Simulation summary

polar Pca2₁ phase of Hf₀.₅Zr₀.₅O₂ with 12.5 cat.% Y and compensating vacancies on 3.12% of O sites, (111) film at +2% biaxial strain, one quasi-random Hf14Zr14Y4O62 cell, uniform polarization reversal with oxygen crossing the cation planes, through Pbcm
functional: DFT (PBEsol)
remark: the same calculation in r2SCAN+rVV10 missed its lab check; the polar phase is strongly distorted; real films switch at far lower fields
intrinsic Ec from the steepest slope of the path (forward): 22.4 MV/cm
homogeneous-switching coercive field from the path's steepest slope, backward: 23.1 MV/cm

cubic Y2O3 (Ia-3), Ca on Y's site next to Hf on Y's site, charge 0, on the Y site with 6 O at 2.25 to 2.33 Å and the Y site with 6 O at 2.28 Å
functional: DFT (r2SCAN)
remark: such values missed their lab check, which had only other elements
initial-state Y 3d core-level shift ΔEB with respect to the perfect crystal for the atom at 3.0 Å from the defect centre: 0.02 eV
initial-state Y 3d core-level shift ΔEB with respect to the perfect crystal for the atom at 3.3 Å from the defect centre: 0.09 eV
initial-state Y 3d core-level shift ΔEB with respect to the perfect crystal for the atom at 4.6 Å from the defect centre: -0.15 eV
initial-state Y 3d core-level shift ΔEB with respect to the perfect crystal for the atom at 5.2 Å from the defect centre: -0.14 eV

overall reaction 5 Ti[N(CH₃)₂]4(g) + 4 SiCl₄(g) → Ti₅Si₄(s) + 20 CH₃NCH₂(g) + 2 H₂(g) + 16 HCl(g)
functional: CCSD(T) with measured sublimation enthalpies and rev-vdW-DF2's formation energy of the solid
heat of reaction at 298 K (ΔH): 34.06 eV

unpassivated (110) face of rutile-structured TiO₂, ordered monolayer of the carboxylic acid C13H26O2 (R-COOH → RCOO* + H*, R = dodecyl, H* on a surface anion), 5.23 molecules per nm², 2 per cell
functional: BEEF-vdW on rev-vdW-DF2 geometries
remark: not checked against measurements; sensitive to the slab's thickness; not every molecule is bonded to the surface; protons moved, so the layer isn't quite the equation's product
SAM formation energy per molecule vs the unfunctionalized surface and gas-phase precursor (negative if exothermic): -1.70 eV

alpha-cristobalite SiO₂ (101) surface carrying 4.9 × 10¹⁴ single silanols/cm², band of the Si-O stretch of OH bonded to Si (mixed with the bend of OH bonded to Si; the lower in wavenumber of 2 such; one mode per cell) at the reacting site after the step O-MoCl4* + BEt3 → O-MoEtCl3* + BEt2Cl (earlier: MoCl5 binds at O-H and loses Cl as HCl), 1.6 nm² cell
functional: rev-vdW-DF2
remark: not checked against measurements; the product may have lower forms
infrared intensity I⊥ (per cell, field perpendicular to the surface plane): 0.8 km/mol

SiH₃SiH₂SiH₂/Mo₃Si(110) (Si termination, CO precoverage 3.0 nm⁻²), 1.35 nm² cell
functional: rev-vdW-DF2
d_min(Si_ads-Si_surf): 2.33 Å
d_min(Si–Mo), adsorbate Si to surface Mo: 2.52 Å
d_min(H–Mo), adsorbate H to surface Mo: 1.81 Å
longest Si-H bond length in the adsorbate: 1.71 Å
maximum Si–Si bond distance in the adsorbate: 2.63 Å

3C-SiC (space group F-43m) doped with 1.5×10²¹ cm⁻³ Mg occupying 3.12% of the C sites, periodic array of neutral dopants, at the undoped r2SCAN lattice, site symmetry 3m, no spin-orbit coupling
functional: TASK on r²SCAN geometries
remark: not checked against measurements; another form is close in energy, and other methods may prefer it
calculated mean energy of the in-gap impurity band above the valence band maximum: 1.53 eV
calculated lowest energy of the dopant-induced band in the gap, referenced to the top of the valence band: 1.27 eV
calculated top of the impurity band in the band gap, measured from the valence band maximum: 1.75 eV
occupied fraction of the impurity-derived gap states: 100 %
Mg-projected weight of the in-gap impurity band: 4 %
contribution of the atoms neighboring Mg to the in-gap impurity band: 40 %

zinc orthostannate (P4₁22), Sn-site Pt (PtSn)
functional: r²SCAN with HSE06 band edges
q_min (lowest stable charge state): 0.00 e

amorphous mixed oxide of indium, gallium and zinc in the atomic proportions 2:1:1, In atom (bonded to 6 O; 2.87 Å from the defect) at an O vacancy holding one H (charge -1; as H on metal; the missing O was bonded to 1 In, 2 Ga and 1 Zn; nearest metals Ga at 1.6 Å, Ga at 1.6 Å, Zn at 2.1 Å, In at 2.1 Å and In at 3.7 Å)
functional: DFT (r2SCAN)
remark: not checked against measurements; a learned potential made the glass; it may ionize in a larger cell; metals trap two of the electrons, and in HSE06 such forms are almost never as stable as charge +1; without the cell's charged background, about 0.2 eV higher per unit of positive charge; with the core hole its sign may differ
initial-state chemical shift of the In 1s binding energy from its mean in the defect-free film: 0.27 eV
defect-induced initial-state shift in the In 1s binding energy of the same atom: 0.10 eV

AlH₂F on Al-terminated Ni₂Al₃(10-11)
functional: r²SCAN+rVV10//rev-vdW-DF2
remark: the same calculation in rev-vdW-DF2 missed its lab check on binding energies
G_ads (harmonic), 10 Pa, 200 °C: -1.24 eV
G_ads (harmonic), 10 Pa, 300 °C: -0.98 eV
G_ads (harmonic), 10 Pa, 400 °C: -0.72 eV

amorphous In-Ga oxide (In:Ga = 1:5), O atom (bonded to 3 Ga at 1.86 to 2.18 Å), defect-free, quenched sample 3
functional: DFT (r2SCAN)
remark: such values missed their lab check; a learned potential made the glass
¹⁷O NMR quadrupolar coupling parameter C_Q: 5.68 MHz
asymmetry parameter η of the electric field gradient tensor: 0.63

bare MgO(100), surface O atom (bonded to 4 Mg, and to N of the adsorbate; 0.6 Å above the adsorbate-free surface's top heavy atom) beside reacted NF3 (split into FN (on Mg and O) and 2 × F (on Mg)), coverage 0.71 per nm²
functional: r²SCAN ΔSCF on r²SCAN+rVV10 geometries
remark: its lab check passed, but had no case like this; other products may be lower; less sure, as electrons probably drifted into a level that the hole pulls down
EB(O 1s) (adsorbate-free surface E_vac = 0, calibrated to one experimental line): 539.01 eV
XPS chemical shift of O 1s from the substrate component: 5.14 eV
final-state (screening) contribution to the O 1s binding energy shift from the substrate line: 0.01 eV

gas-phase dissociative electron attachment e⁻ + P(NHMe)3 → P(NHMe)2 + NHMe⁻
functional: ωB97M-V//ωB97X-D3(BJ)
remark: not checked against measurements
thermodynamic energy threshold E_thr at 0 K: 2.91 eV

HfSiO4 (I41/amd), Si on Hf's site, net spin 1 μB at charge +1 and 0 μB at charge 0
functional: DFT (r2SCAN)
remark: the same atoms are lower as another defect
configuration coordinate displacement ΔQ for the +1/0 transition: 1.71 amu^½ Å
largest shift in atomic position between the relaxed +1 and 0 charge states: 0.07 Å

monoclinic HfO2 (P21/c), W on Hf's site next to a vacancy of O, on the O site with 3 Hf neighbours at a mean 2.08 Å, net spin 2 μB at charge +2 and 1 μB at charge +1, in a metastable form at charge +2 and +1
functional: DD-r²SCAN
configuration coordinate displacement ΔQ for the +2/+1 transition: 3.43 amu^½ Å
largest shift in atomic position between the relaxed +2 and +1 charge states: 0.17 Å

Sn–N hydrolysis step in wet etching of surface-oxidized tin nitride by pure water (Sn(OH)₃-NHSn(OH)₃ cluster), 3 further explicit waters, in pure water, hydrolysis
functional: LC-ωPBE-D3(BJ)/SMD//B3LYP-D4
remark: this method missed its lab check; the change with temperature is unreliable; the metal has fewer neighbors than in many solids, so may react far more easily than its film; the metal may hold too few waters; ωB97M-V's barriers on metals are below measured ones; forms with a further bridge, which can be much lower, were left out
decadic logarithm of the Eyring–Polanyi rate per bond in s⁻¹ at 80 °C in neat water: 2.2
decadic logarithm of the Eyring–Polanyi rate per bond in s⁻¹ at 160 °C in neat water: 4.0

reactant complex of the gas-phase abstraction Ru(CH2CHCHCH2)(PhEt) + Br → Ru(cyclo[C(CHCH3)CHCHCHCHCH])(CH2CHCHCH2) + HBr, doublet; PhEt: ethylbenzene
functional: ωB97X-D3(BJ)
C–H distance (bond broken in the reaction): 1.10 Å
carbon-hydrogen bond order from Mayer analysis for the bond that the reaction breaks: 0.93
Br-H bond distance (bond that forms during the reaction): 3.03 Å
Mayer bond order (MBO) of the Br–H bond created during the reaction: 0.00

amorphous mixed oxide of indium, gallium and zinc in the atomic proportions 1:1:2, Zn atom (bonded to 4 O; 3.67 Å from the defect) at an O vacancy (charge 0; the missing O was bonded to 2 In and 1 Ga; nearest metals Ga at 1.5 Å, In at 1.7 Å, In at 2.2 Å, Ga at 3.3 Å and Ga at 3.5 Å)
functional: DFT (r2SCAN)
remark: such values missed their lab check; a learned potential made the glass
nuclear quadrupole coupling constant C_Q of ⁶⁷Zn: 22.6 MHz
asymmetry parameter η of the electric field gradient tensor: 0.89

Ni(CH₂CHCH₂)₂* dissociation to Ni(CH₂CHCH₂)(CH₂CHCH)* and H* on the Al/Ni-terminated NiAl(110) surface at a preadsorbed Al coverage of 12.8 nm⁻², 0.94 nm² cell
functional: RPBE//rev-vdW-DF2
remark: the surface itself rearranges
forward activation barrier from the adsorbed reactant: 0.99 eV
ETS − E(gas-phase reactant): 0.15 eV

an extra Ni atom in amorphous SiO2 with one OH group to six Si, mean over cells' lowest sites
functional: PBEsol on r²SCAN geometries
remark: not checked against measurements; the glass is a bond-switching model
E(2+/+) - E_VBM: 1.05 eV
E(+/0) - E_VBM: 3.54 eV
E(0/-) - E_VBM: 4.04 eV

Nb4N3 (I4/mmm), O migration by the interstitial mechanism, at rest O takes a site of N and pushes that atom out
functional: r²SCAN+rVV10 on rescaled r²SCAN geometries
remark: not checked against measurements; the lowest interstitial has a host atom off its site, which may take a high barrier to reach; in the undisturbed crystal it would dissolve less, bind to vacancies more strongly and perhaps move faster; a lower path may have been missed; reaching this path from the most stable site may cost more
energy barrier to diffusion parallel to the (001) plane uncorrected for zero-point vibrations: 3.42 eV
migration energy Em within the (001) plane including r2SCAN ZPE: 3.41 eV

initially adsorbate-free p(2×2) asymmetric-dimer Si(100) slab with F added at an areal density of 13.5 nm⁻², one impact of a neutral 15 eV Ar atom, incident along the normal, aimed at a point 0.1 Å from the highest atom, which is F, on a line that passes 0.10 Å from F 1.0 Å above the top and 1.01 Å from Si 0.2 Å below the top, slab at 0 K, at the moment of the greatest force on the projectile
functional: r²SCAN+rVV10 on r²SCAN geometries
remark: not checked against measurements; one trajectory, not a mean
system potential energy measured from that of the unperturbed target and the free projectile: 5.80 eV

cobalt (Fm-3m), close-packed ledge of type A, with a fourfold microfacet, on (111)-oriented surfaces, unreconstructed, one layer high, from the vicinal (335) surface with terraces 7.8 Å wide
functional: r²SCAN+rVV10 on rescaled PBEsol geometries
remark: this method missed its lab check
step energy per repeat unit along the edge: 423 meV
E_step per unit length: 170.8 meV/Å

Mg substituting for Ti at the (113) twin boundary in C54 TiSi₂, 1.4 solute atoms per nm², with a the shortest axis and c the longest
functional: DFT (r2SCAN)
nearest-neighbor Mg-Si distance (shortest): 2.60 Å
nearest-neighbor Mg-Ti distance (shortest): 3.15 Å
Bader-analysis charge state of the magnesium solute (negative = electrons gained): 1.59 e
Δδn (normal expansion, relative to clean GB): 0.06 Å

amorphous mixed oxide of indium, gallium and zinc in the atomic proportions 1:2:1, Ga atom (bonded to 4 O; 2.30 Å from the defect) at interstitial H (charge +1; as a hydroxyl; nearest metals Ga at 2.3 Å, Ga at 2.6 Å, In at 2.7 Å, Ga at 2.8 Å and In at 3.0 Å)
functional: HSE06 on r²SCAN geometries
remark: such values missed their lab check; a learned potential made the glass
nuclear quadrupole coupling constant C_Q of ⁷¹Ga: -23.9 MHz

PH3 adsorbed on Si-terminated hexagonal MoSi2(10-11)
functional: rev-vdW-DF2
d_min(P–Mo), adsorbate P to surface Mo: 2.48 Å
longest P-H bond length in the adsorbate: 1.44 Å

Tl-substituted GaSb (F-43m, 3.12% Tl occupancy on the Ga site, 5.5×10²⁰ cm⁻³), periodic array of neutral dopants, at the undoped r2SCAN+rVV10 lattice, no spin-orbit coupling
functional: TASK on r²SCAN geometries
remark: not checked against measurements
energy shift of the top of the valence band on doping, with the cores of the host atoms lined up: 0.033 eV
remaining spectral weight at the top of the valence band: 98 %
Tl character at the top of the valence band: 1.2 %
shift of the conduction band minimum on doping, referenced to the host atomic cores: -0.004 eV
remaining spectral weight at the bottom of the conduction band: 100 %
CBM weight on Tl: 1.9 %

HCOOH* → CHOH* + O* on Ir(111) precovered with 7.8 CO/nm², 1.03 nm² cell
functional: harmonic transition-state theory on rev-vdW-DF2
remark: this method missed its lab check on clean surfaces' barriers; the layer rearranges into a higher form than its reference, and a lower one may exist; the barrier may be too high, as the path starts above the reactants' lowest state
log10 of the reverse rate constant in s⁻¹ at 300 °C, per site at unit coverages: 5.6

Al diffusion along the Σ13 (31-40)[0001] symmetric tilt grain boundary in hcp Ru
functional: DFT (r2SCAN)
remark: this method missed its lab check
relative energy of substitutional Al, referenced to the most stable Al state there: 0.00 eV
energy of the Al_Ru–V_Ru pair relative to the most stable Al state there: 1.20 eV
interstitial or interstitialcy Al defect energy, with the most stable Al state there as zero: 1.84 eV

cleavage of SiHCl₃* into SiHCl₂* and Cl* on the (111) face of Ni/Si-terminated NiSi predosed with 0.6 iPr-dad per square nanometre, 1.54 nm² cell, iPr-dad: 1,4-diisopropyl-1,4-diazabutadiene
functional: rev-vdW-DF2
remark: this method missed its lab check on clean surfaces' barriers; the path may rise further; any barrier to entering the layer is left out; only an estimate, as no saddle converged
ETS − E(gas-phase reactant): -0.23 eV

argutite (germanium dioxide), complex formed by O-site F and Ge-site Sb (FO–SbGe), charge 0, atom: F with 2 Ge at 1.88 to 1.95 Å, 1 Sb at 2.35 Å and 3 O at 2.37 to 2.43 Å, part of the defect
functional: HSE06 ΔSCF on r²SCAN geometries
remark: such values missed their lab check, which had only other elements
F 1s core-level binding energy shift relative to substitutional F on the O site in charge state +1: -1.28 eV

isolated Co adatom on Cu(100) whose top layer contains Ru at a fraction of 1/4
functional: r²SCAN+rVV10
remark: not checked against measurements; the program warned about an electronic state; the slab's magnetism may be an artefact; the added element's arrangement is assumed
hopping barrier along the easiest diffusion direction: 0.715 eV